Calculated properties

When a Cl atom (bonded to Nb; Cl-Nb 2.36 Å; one of 4 alike) of intact adsorbed NbCl5 on α-cristobalite SiO2(101) with 4.9 single silanols per nm² (coverage 0.61 per nm²) is calculated with PBEsol ΔSCF on r2SCAN+rVV10 geometries (remark: not checked against measurements), the core-level Cl 2p3/2 binding-energy shift (relative to Cl bonded to Nb in gaseous NbCl5, a mean over 5 such atoms) is -1.18 eV.
We ran HSE06 ΔSCF on r2SCAN+rVV10 geometries on a Cl atom (in AlCl2; bonded to Al) of the adsorbed product of the step O-H* + AlCl3 → O-AlCl2* + HCl on hydroxylated monoclinic HfO2(001), with 7.6 bridging OH per nm² (coverage 0.95 per nm²) (remark: not checked against measurements; the product may have lower forms) and found that its core-level Cl 2p3/2 binding-energy shift (relative to Cl bonded to Al in gaseous AlCl3) is -2.89 eV.
When a Cl atom (bonded to Si of the surface) of reacted ZrCl4 (split into Cl3FZr (with F from the slab, on F) and Cl (on Si)) on F-capped Si(111) with F bonded 1:1 to the top-layer Si atoms (coverage 0.87 × 10¹⁴ cm⁻²) is calculated with HSE06 ΔSCF on r2SCAN+rVV10 geometries (remark: not checked against measurements; an idealized termination; other products may be lower), the core-level Cl 2p3/2 binding-energy shift (relative to Cl bonded to Zr in gaseous ZrCl4) is -0.59 eV.
When a Cl atom (in Cl2HSi; bonded to Si; one of 2 alike) of reacted SiH2Cl2 (split into Cl2H2OSi (with OH from the slab, with no bond to the surface) and H (on Ge)) on Ge(100)-(2×1), with one OH and one H on each dimer, and every OH on the same side of the row (coverage 0.78 per nm²) is calculated with PBEsol ΔSCF on r2SCAN+rVV10 geometries (remark: not checked against measurements; other products may be lower), the core-level Cl 2p3/2 binding-energy shift (relative to Cl bonded to Si in gaseous SiH2Cl2) is -1.60 eV.